DFT results

Formula & Symmetry & System & Functional & Result \\
\hline
C$_{4}$H$_{20}$Cl$_{6}$Ir$_{2}$O$_{6}$ & P$\bar{1}$ & +1.6% biaxial strain in the (001) plane & r2SCAN+D3(BJ) & longest distance from H to its first shell of neighbours 1.090 Å; strain normal to the (001) plane -1.550 % \\
C$_{5}$H$_{5}$BrClN & Pca2$_{1}$ & at 0.5 GPa & r2SCAN+D3(BJ) & longest distance from H to its first shell of neighbours 1.082 Å; change in volume -3.333 % \\
C$_{8}$H$_{6}$Te$_{2}$ & P2$_{1}$/c & at 2 GPa & HSE06+D3 & longest distance from H to its first shell of neighbours 1.086 Å; change in volume -14.01 % \\
C$_{22}$H$_{17}$N & C2 & at 1 GPa & HSE06+D3 & longest distance from H to its first shell of neighbours 1.082 Å; change in volume -6.585 % \\
C$_{3}$H$_{3}$IN$_{2}$O$_{3}$ & P2$_{1}$/m & at 1.5 GPa & r2SCAN+D3(BJ) & longest distance from H to its first shell of neighbours 1.089 Å; change in volume -10.32 % \\
C$_{7}$H$_{7}$N$_{5}$O$_{2}$S & P$\bar{1}$ & - & r2SCAN+D3(BJ) & longest distance from H to its first shell of neighbours 1.082 Å \\
C$_{8}$H$_{18}$N$_{2}$Te$_{4}$ & C2/m & +0.75% biaxial strain in the (100) plane & r2SCAN+D3(BJ) & longest distance from H to its first shell of neighbours 1.096 Å \\
C$_{3}$H$_{5}$N$_{5}$ & P2$_{1}$/c & at 1 GPa & r2SCAN+D3(BJ) & longest distance from H to its first shell of neighbours 1.090 Å; change in volume -6.102 % \\
C$_{10}$H$_{6}$O$_{6}$ & C2/c & at 3 GPa & HSE06+D3 & longest distance from H to its first shell of neighbours 1.075 Å; change in volume -13.32 % \\
C$_{4}$H$_{9}$N$_{7}$ & P2$_{1}$/m & at 4 GPa & r2SCAN+D3(BJ) & longest distance from H to its first shell of neighbours 1.077 Å; change in volume -15.27 % \\
C10H20MgO12 & P-1 & - & r2SCAN+D3(BJ) & longest distance from H to its first shell of neighbours 1.096 Å \\
C22H8S6 & P-1 & at 0.5 GPa & r2SCAN+D3(BJ) & longest distance from H to its first shell of neighbours 1.083 Å; change in volume -3.292 % \\
C$_{6}$H$_{13}$ClN$_{2}$ & Cmc2$_{1}$ & at 3 GPa & r2SCAN+D3(BJ) & longest distance from H to its first shell of neighbours 1.088 Å; change in volume -13.32 % \\
C$_{8}$H$_{18}$N$_{2}$O$_{4}$ & C2/m & at 4.5 GPa & r2SCAN+D3(BJ) & longest distance from H to its first shell of neighbours 1.089 Å; change in volume -15.70 % \\
C$_{20}$H$_{10}$N$_{4}$O$_{2}$ & P$\bar{1}$ & at 3 GPa & r2SCAN+D3(BJ) & longest distance from H to its first shell of neighbours 1.083 Å; change in volume -11.57 % \\
C$_{3}$H$_{9}$Br$_{2}$IS & C2/c & - & HSE06 & longest distance from H to its first shell of neighbours 1.090 Å \\
C$_{16}$H$_{11}$BrO & P2$_{1}$/c & - & HSE06+D3 & longest distance from H to its first shell of neighbours 1.095 Å \\
C$_{28}$H$_{18}$N$_{2}$O$_{2}$ & P2$_{1}$/c & at 4.5 GPa & r2SCAN+D3(BJ) & longest distance from H to its first shell of neighbours 1.081 Å; change in volume -15.74 % \\
C18H12Br4 & P-1 & - & HSE06+D3 & longest distance from H to its first shell of neighbours 1.087 Å \\
C$_{6}$H$_{8}$O$_{2}$ & C2/c & at 8 GPa & r2SCAN+D3(BJ) & longest distance from H to its first shell of neighbours 1.083 Å; change in volume -23.53 % \\
C$_{6}$H$_{14}$N$_{8}$NiO$_{2}$ & P2$_{1}$/c & at 8 GPa & r2SCAN+rVV10 & longest distance from H to its first shell of neighbours 1.086 Å; change in volume -19.60 % \\
C$_{6}$H$_{4}$ClNO & P2$_{1}$ & at 1 GPa & r2SCAN+D3(BJ) & longest distance from H to its first shell of neighbours 1.081 Å \\
C3H3N7O3 & P-1 & - & HSE06+D3 & longest distance from H to its first shell of neighbours 1.090 Å \\
C10H12N2O8S2 & P-1 & +1% biaxial strain in the (001) plane & HSE06+D3 & longest distance from H to its first shell of neighbours 1.081 Å \\